Calculated properties

| compound | symmetry | system | theory | length of the most stretched Si–N bond at 0% tensile strain [Å] | length of the most stretched Si–N bond at 1% tensile strain [Å] | length of the most stretched Si–N bond at 2.5% tensile strain [Å] | length of the most stretched Si–N bond at 5% tensile strain [Å] | length of the most stretched Si–N bond at 7.5% tensile strain [Å] | length of the most stretched Si–N bond at 10% tensile strain [Å] |
|---|---|---|---|---|---|---|---|---|---|
| hexagonal Si3N4 (trisilicon tetranitride) | P63/m | β-Si3N4 prototype, stretched along [2-1-10] with all other strains free to relax | DFT-r2SCAN | 1.734 | 1.740 | 1.749 | 1.768 | 1.790 | 1.814 |